DFT results

oxidative addition reaction IrCl3 + H2 → IrH2Cl3 in the gas phase / r2SCAN-D4//ωB97X-D3(BJ) (remark: the same calculation in ωB97M-V missed its lab check on activation energies; DFT didn't confirm the whole path; strong spin-orbit coupling is left out) / enthalpy of the singlet transition state for step 2 of 2 relative to the separated reactants at 298 K -33.9 kJ/mol
CaNiIn4 (Cmcm), r2SCAN structure, axes a < c < b / DFT-HSE06 / areal ballistic conductance for transport normal to the (001) plane 0.453 ×10¹⁵ S/m² / areal ballistic conductance for transport normal to the (100) plane 0.556 ×10¹⁵ S/m² / areal ballistic conductance for transport normal to the (010) plane 0.383 ×10¹⁵ S/m² / areal ballistic conductance for transport normal to the (110) plane 0.549 ×10¹⁵ S/m² / areal ballistic conductance for transport normal to the (101) plane 0.530 ×10¹⁵ S/m² / areal ballistic conductance for transport normal to the (011) plane 0.456 ×10¹⁵ S/m²
TiFCl<sub>2</sub>⁻ + Cl dissociation channel of isolated TiFCl<sub>3</sub>⁻ / ωB97M-V//ωB97X-D3(BJ) (remark: not checked against measurements; unsure, as CCSD(T) disagrees) / 0 K dissociation energy 4.74 eV
gas-phase reaction HfCl(OiPr)3 → HfCl(OiPr)2 + OiPr / a collision-limit estimate on ωB97M(2)//PBE0-D3(BJ) (remark: not checked against measurements) / upper-bound log10 k(p→∞) at 200 °C, with k in s⁻¹ -36.2 / upper-bound log10 k(p→∞) at 300 °C, with k in s⁻¹ -26.4 / upper-bound log10 k(p→∞) at 400 °C, with k in s⁻¹ -19.5
AbA/CaC/AbA-stacked 3-layer H-MoTe<sub>2</sub>, atomic planes listed from the bottom, A/B/C for anions and a/b/c for cations / HSE06 on r2SCAN+rVV10 geometries (remark: not checked against measurements) / theoretical electronic band gap 1.42 eV
Al<sub>3</sub>Sc (Pm-3m), freestanding 0.72 nm (110) film, thickness 5 atomic layers, two Al-terminated surfaces, plus an ordered top-side O adlayer, areal density 4.2 at./nm², T = 300 K, I ∥ [001] / PBEsol on rescaled r2SCAN geometries (remark: not checked against measurements) / G<sub>ball</sub>/W (ΔE<sub>F</sub> = -0.2 eV) 4.10 G₀/nm / G<sub>ball</sub>/W (ΔE<sub>F</sub> = -0.1 eV) 3.30 G₀/nm / G<sub>ball</sub>/W (ΔE<sub>F</sub> = +0.1 eV) 4.01 G₀/nm / G<sub>ball</sub>/W (ΔE<sub>F</sub> = +0.2 eV) 4.31 G₀/nm
O(2×2)/Ru(0001) surface with hcp-site O at 1/4 ML coverage, surface Ru atom (bonded to 9 Ru, and to Cl of the adsorbate; 1.2 Å below the adsorbate-free surface's top heavy atom) beside reacted HCl (split into Cl (on Ru) and H (on Ru)), adsorption density 0.99 nm⁻² / r2SCAN on r2SCAN+rVV10 geometries (remark: other products may be lower) / Bader charge on Ru in the ground state 0.11 e / Bader atomic charge q(Ru) in the core-hole final state, hole charge counted -0.18 e
ZnInGaO4 (R3m), Na on In's site / DFT-HSE06 (remark: a charge may not be stable; the host's gap may be too narrow) / acceptor level (0/-) above E<sub>v</sub> 0.79 eV / acceptor level (0/-) below E<sub>c</sub> 2.27 eV / double acceptor level (-/2-) above E<sub>v</sub> 0.97 eV / double acceptor level (-/2-) below E<sub>c</sub> 2.09 eV